With LDA, we obtain for Ga2AlAs3 (space group P3m1) a directional harmonic mean hole mass ⟨1/m$_{h}$*⟩⁻¹ of 0.115 mₑ.
With r2SCAN+D3(BJ), we obtain for AgCu3O2 (space group Cmce) (+2% biaxial strain in the (001) plane) a directional harmonic mean hole mass ⟨1/m$_{h}$*⟩⁻¹ of 0.505 mₑ.
With r2SCAN, we obtain for vacancy-ordered double perovskite rubidium hexachlorostannate (under uniaxial strain of +3% in the [110] direction, other dimensions fixed) (remark: doubtful) a directional harmonic mean hole mass ⟨1/m$_{h}$*⟩⁻¹ of 1.662 mₑ.
Calculations on Al$_{2}$SeS (space group P$\bar{6}$m2, No. 187) (fixed Ga$_{2}$SeS cell) with PBE+D3(BJ) yield a directional harmonic mean hole mass ⟨1/m$_{h}$*⟩⁻¹ of 0.450 mₑ.
Calculations on GaAl5P6 (space group Cm) (-2.4% uniaxial strain along [010]) with LDA yield a directional harmonic mean hole mass ⟨1/m$_{h}$*⟩⁻¹ of 0.306 mₑ.
With PBE, we obtain for Zr$_{2}$As$_{3}$PS$_{12}$ (space group Pm, No. 6) (+0.75% [001]/[010] shear strain) a directional harmonic mean hole mass ⟨1/m$_{h}$*⟩⁻¹ of 0.900 mₑ, an E$_{strain}$ of 0.027 meV atom⁻¹ and a shear stress of 0.042 GPa.
With PBEsol+D3, we obtain for BeZn$_{3}$S$_{4}$ (beryllium zinc sulfide) (space group P3m1, No. 156) (+2% equibiaxial strain in (11$\bar{2}$0)) a directional harmonic mean hole mass ⟨1/m$_{h}$*⟩⁻¹ of 0.483 mₑ.
Calculations on β-GaAlO3 (space group C2/m) with PW91 yield a directional harmonic mean hole mass ⟨1/m$_{h}$*⟩⁻¹ of 4.460 mₑ.
With r2SCAN, we obtain for a sheet of GeSb2Se2Te2 (-1% uniaxial strain in its plane, at right angles to a shortest lattice vector) a directional harmonic mean hole mass ⟨1/m$_{h}$*⟩⁻¹ of 0.469 mₑ.
Calculations on Cd$_{3}$Ga$_{2}$SnO$_{8}$ (cadmium gallium tin oxide) (space group Cm, No. 8) (+1.2% equibiaxial strain in (001)) with PBE+D3(BJ) (remark: doubtful) yield a directional harmonic mean hole mass ⟨1/m$_{h}$*⟩⁻¹ of 2.004 mₑ.
Calculations on ScGaAl$_{2}$N$_{4}$ (scandium gallium aluminum nitride) (space group P4/mmm, No. 123) with AM05 yield a directional harmonic mean hole mass ⟨1/m$_{h}$*⟩⁻¹ of 0.298 mₑ.
With PBEsol, we obtain for BaSrZr2O6 (space group R3m) (+0.75% biaxial strain in the (0001) plane) a directional harmonic mean hole mass ⟨1/m$_{h}$*⟩⁻¹ of 1.319 mₑ, an E$_{strain}$ of 1.297 meV atom⁻¹ and a half-trace of the in-plane stress tensor (compression negative) of 2.123 GPa.